Calculated properties

r²SCAN+U predicts that cubic SrMn₇O₁₂ has a states at the Fermi level per eV per atom of its element (Sr 4d) of 0.006, a states at the Fermi level per eV per atom of its element (Mn 3d) of 0.18 and a states at the Fermi level per eV per atom of its element (O 2p) of 0.083.
DFT-r2SCAN gives Pr₂(CO₃)₃ (I2₁3) a mean Bader charge (Pr) of 2.36 e, a mean Bader charge (C) of 2.38 e and a mean Bader charge (O) of -1.32 e.
DFT-r2SCAN gives Ta₃Mo₁₃ (Amm2) (remark: metallic, and in good metals electrons carry most of the heat) a bulk over shear modulus of 2.22, a longitudinal sound speed of 6.00 km/s, a transverse sound speed of 3.18 km/s, a mean sound speed of 3.55 km/s, a Debye temperature of 420 K and a minimum lattice thermal conductivity of 1.1 W/(m K).
DFT-r2SCAN gives BaMgPd₂Zn₂ (P3̄m1) a volume of 21.5 Å³ per atom.
r²SCAN+rVV10 predicts that W₂MoTe₂Se₄ (P3m1) has a mean Bader basin volume (W) of 15.3 Å³, a mean Bader basin volume (Mo) of 14.2 Å³, a mean Bader basin volume (Te) of 29.6 Å³ and a mean Bader basin volume (Se) of 25.5 Å³.
DFT-r2SCAN gives UAl₃ (Pm3̄m) an interband ε2 (3 eV) of 14 and an interband ε2 (5 eV) of 9.4.
DFT-r2SCAN predicts that K₂GeF₈ (C2/m) has an electron density of states mass of 45 m_e, an effective density of conduction states at 300 K of 7.5e+21 per cm³, a distance to the next conduction band of 3.73 eV, a hole mass of 11 m_e, a hole density of states mass of 12 m_e and an effective density of valence states at 300 K of 1.1e+21 per cm³.
DFT-r2SCAN gives La₁₁Pd₄Ag₉ (Cmmm) a volume of 26.0 Å³ per atom.
In experiments on Sr2SnS5 (monoclinic), the band gap is 2.38 eV. DFT-HSE06 gives Sr₂SnS₅ (P2₁2₁2) a theoretical least direct gap of 2.27 eV, a theoretical band gap with spin-orbit coupling of 2.27 eV and a theoretical least direct gap with spin-orbit coupling of 2.27 eV.
r²SCAN+U+rVV10 predicts that MgMn₄Cr₂O₁₂ (C2) has a quadrupole coupling size (Cr) of 11.8 MHz and a highest NQR line (Cr) of 5.97 MHz.
DFT-r2SCAN gives KSr2AtO6 (R-3) an electrons per atom (filled shells, K 3p) of 6.0, a band centre from the valence band top (filled shells, K 3p) of -11.04 eV, an electrons per atom (filled shells, At 6p) of 1.5, a band centre from the valence band top (filled shells, At 6p) of -4.82 eV, an electrons per atom (filled shells, O 2p) of 5.1 and a band centre from the valence band top (filled shells, O 2p) of -1.47 eV.
DFT-r2SCAN gives ScMgPt2Ga4 (Amm2) a volume of 16.9 Å³ per atom.